DFT results

crystal	space group	case	measured	method	remark	result
Sn₂CSi	P3m1	(11-20) facet, 3.9 Å film	-	SevenNet-l3i5 (machine-learned potential)	-	γ_surf 0.64 J/m^2
LiMnAs	P4/nmm	Zn substituting for Li, 1 in 8	-	RPBE	doubtful	DOS within ~0.4 eV of EF 0.283 states/eV per atom
SnSiGe2	R3m	(11-20) surface, 8.3 Å film, hydrogen-capped	-	rev-vdW-DF2	doubtful: it includes the strain energy of another functional's geometry	surface energy referenced to the bulk and molecular H₂ 0.399 J/m^2
InGa₂P₃	Imm2	(010) facet, 11.8 Å film	-	HSE06@PBE	-	EA 4.18 eV
In₄GaAlN₆	Cm	-	-	DFT-PBEsol	-	lowest optical-branch frequency at the BZ center (negative for an imaginary mode) 97.94 1/cm
AlBP₂	P-4m2	-	-	DFT-r2SCAN	-	crystallographic density Dx 2.603 g/cm^3; mean NN distance 2.122 Å; B–neighbour distance averaged over the 4 closest atoms 2.059 Å; Al–neighbour distance averaged over the 4 closest atoms 2.314 Å
cubic Na₃SbS₄	-	(001) facet, 10.7 Å film	-	HSE06@PBE	-	EA 3.80 eV
α-quartz SiO2	P3121	(0001) surface, 9.2 Å film	SiO2 (amorphous): electron affinity = 0.9 eV (298 K)	HSE03	-	EA 4.51 eV